DFT results

crystal  space group  functional  remark  ΔE relative to the rutile structure [meV/atom]
fluorite-type MgH2  -  SCAN  doubtful: it includes the strain energy of another functional's geometry  110.4
fluorite-type MgF2  Fm-3m  optB88-vdW  -  119.2